Within r²SCAN on r²SCAN+rVV10 geometries, a C atom (in a molecule with no bond to the surface; bonded to H, 2 C and Ru; one of 8 alike) of intact adsorbed Ru(EtCp)2 on clean NiAl(110) (coverage 1.08 per nm²) is found to have a ground-state Bader charge of C of -0.12 e and an initial-state C 1s CLS range over like atoms (max − min) of 0.16 eV.
Within r²SCAN on r²SCAN+rVV10 geometries, a C atom (bonded to H, 2 C and Hf; one of 5 alike) of intact adsorbed HfCp(NMe2)3 on bare CoSi2(111), ending in a Si-Co-Si trilayer (coverage 0.91 per nm²) (remark: the hole is probably overscreened in this small cell; a charge-transfer final state, so the main line may lie higher) is found to have a Bader charge on core-ionised C, counting the hole's positive charge of -1.29 e and a Bader electrons gained by the adsorbate upon core-hole creation (overestimates the charge transfer) of 0.77.
Within r²SCAN on r²SCAN+rVV10 geometries, a C atom (bonded to H and 2 C, and to Al of the surface; one of 2 alike) of intact adsorbed RuCp2 on clean AlN(10-10) (coverage 1.08 per nm²) (remark: partly dissociated, with a bond stretched by over 18%) is found to have a ground-state Bader charge of C of -0.32 e, a Bader charge on core-ionised C, counting the hole's positive charge of -1.37 e and a Bader electrons gained by the adsorbate upon core-hole creation (overestimates the charge transfer) of 0.20.
A C atom (bonded to 2 H and 2 C; C-C 1.51 to 1.52 Å) of gaseous butanol (BuOH) (isolated molecule) was studied in r²SCAN on r²SCAN+rVV10 geometries, where its ground-state Bader charge of C equals 0.06 e and its Bader charge on core-ionised C, counting the hole's positive charge equals -1.06 e.
A C atom (in C5HF6O2; bonded to O and 2 C; one of 2 alike) of reacted hexafluoroacetylacetone (enol) (split into C5HF6O2 (on Zr) and H (on O)) on clean monoclinic ZrO₂(-111) surface (coverage 0.75 per nm²) was studied in r²SCAN on r²SCAN+rVV10 geometries (remark: other products may be lower), where its ground-state Bader charge of C equals 0.90 e.
A C atom (in C9H17HfN2O3; bonded to 2 H, N and O) of the adsorbed product of the step O-Hf(C5H5)(NMe2)2* + O3 → O-Hf(C5H5)(NMe2)(NMeCH2-OOOH)* (earlier: HfCp(NMe2)3 binds at O-H and loses NMe2 as HNMe2) on α-cristobalite SiO2(101) with 4.9 single silanols per nm² (coverage 0.61 per nm²) was studied in r²SCAN on r²SCAN+rVV10 geometries (remark: the product may have lower forms), where its ground-state Bader charge of C equals 0.93 e, its Bader charge on core-ionised C, counting the hole's positive charge equals -0.25 e and its Bader electrons gained by the adsorbate upon core-hole creation (overestimates the charge transfer) equals 0.10.
A C atom (bonded to 3 H and Al, and to Al of the surface; one of 2 alike) of intact adsorbed AlMe2(OiPr) on pristine (0001) facet of α-phase Al₂O₃ (coverage 0.73 per nm²) was studied in r²SCAN on r²SCAN+rVV10 geometries (remark: at best metastable, as a reacted form is lower), where its ground-state Bader charge of C equals -0.83 e, its Bader charge on core-ionised C, counting the hole's positive charge equals -1.41 e, its Bader electrons gained by the adsorbate upon core-hole creation (overestimates the charge transfer) equals 0.16 and its initial-state C 1s CLS range over like atoms (max − min) equals 0.15 eV.
A C atom (in C7H18NSi, which has no bond to the surface; bonded to 2 H, N and C; one of 2 alike) of reacted trimethyl(pyrrolidino)silane (turned into C7H18NSi (with H from the slab, with no bond to the surface)) on (111) face of TiN with a full O adlayer, one-third H-capped, occupying the positions of the missing next N layer (coverage 1.08 per nm²) was studied in r²SCAN on r²SCAN+rVV10 geometries (remark: an idealized termination; other products may be lower; the hole is probably overscreened in this small cell; a charge-transfer final state, so the main line may lie higher), where its Bader charge on core-ionised C, counting the hole's positive charge equals -0.79 e and its Bader electrons gained by the adsorbate upon core-hole creation (overestimates the charge transfer) equals 0.59.
Within r²SCAN on r²SCAN+rVV10 geometries, a C atom (in C3H9Si; bonded to 3 H and Si; C-Si 1.89 Å; one of 2 alike) of reacted SiMe3Cl (split into C3H9Si (on Ta) and Cl (on Ta)) on structurally distorted (100)-oriented cubic TaN with a bare surface (coverage 0.65 per nm²) (remark: the thin slab distorts; the surface is metastable, as it has a lower form; other products may be lower) is found to have a ground-state Bader charge of C of -0.74 e, a Bader charge on core-ionised C, counting the hole's positive charge of -1.40 e, a Bader electrons gained by the adsorbate upon core-hole creation (overestimates the charge transfer) of 0.48 and an initial-state C 1s CLS range over like atoms (max − min) of 0.07 eV.
A C atom (in C2H5Ga; bonded to 3 H and C) of reacted GaEt3 (split into C2H5Ga (on Rh) and 2 × C2H5 (on Rh)) on pristine rhodium (111) substrate (coverage 1.01 per nm²) was studied in r²SCAN on r²SCAN+rVV10 geometries (remark: other products may be lower; the hole is probably overscreened in this small cell; a charge-transfer final state, so the main line may lie higher), where its Bader charge on core-ionised C, counting the hole's positive charge equals -1.10 e and its Bader electrons gained by the adsorbate upon core-hole creation (overestimates the charge transfer) equals 0.69.
A C atom (bonded to 3 H and Al; one of 2 alike) of gaseous isopropoxodimethylaluminium (AlMe2(OiPr)) (isolated molecule) was studied in r²SCAN on r²SCAN+rVV10 geometries, where its ground-state Bader charge of C equals -0.66 e, its Bader charge on core-ionised C, counting the hole's positive charge equals -1.36 e and its initial-state C 1s CLS range over like atoms (max − min) equals 0.08 eV.
Within r2SCAN, a C interstitial in orthorhombic titanium monosilicide (TiSi) [No. 62] (most stable site, C next to 2 Si and 4 Ti) is found to have a net Bader charge of carbon of -2.27 e and a V_Bader(C) of 12.7 Å3.